{"formula": "ilmenite MgSnO3", "xc": "DD-r2SCANH with spin-orbit coupling", "DD-r²SCANH E_g(min. direct) − E_g(fundamental) [eV]": 0.21}
{"formula": "CdIn2GeN4", "sg": "No. 121", "xc": "DD-r2SCANH with spin-orbit coupling", "DD-r²SCANH E_g(min. direct) − E_g(fundamental) [eV]": 0.00}
{"formula": "Ba3PbF8", "sg": "I4/mmm", "xc": "DD-r2SCANH with spin-orbit coupling", "DD-r²SCANH E_g(min. direct) − E_g(fundamental) [eV]": 0.14}
{"formula": "CsAgP2O6", "sg": "No. 14", "xc": "DD-r2SCANH with spin-orbit coupling", "DD-r²SCANH E_g(min. direct) − E_g(fundamental) [eV]": 0.00}
{"formula": "PbGa2O4", "sg": "No. 40", "xc": "DD-r2SCANH with spin-orbit coupling", "DD-r²SCANH E_g(min. direct) − E_g(fundamental) [eV]": 0.02}
{"formula": "MgAl2GeN4", "sg": "I-42m", "xc": "DD-r2SCANH with spin-orbit coupling", "DD-r²SCANH E_g(min. direct) − E_g(fundamental) [eV]": 0.00}
{"formula": "RbSn3As3", "sg": "No. 62", "xc": "DD-r2SCANH with spin-orbit coupling", "DD-r²SCANH E_g(min. direct) − E_g(fundamental) [eV]": 0.17}
{"formula": "H2S", "sg": "No. 57", "xc": "DD-r2SCANH", "DD-r²SCANH E_g(min. direct) − E_g(fundamental) [eV]": 0.06}
{"formula": "KAl2(PO4)2F·4H2O", "sg": "No. 32", "xc": "DD-r2SCANH", "DD-r²SCANH E_g(min. direct) − E_g(fundamental) [eV]": 0.00}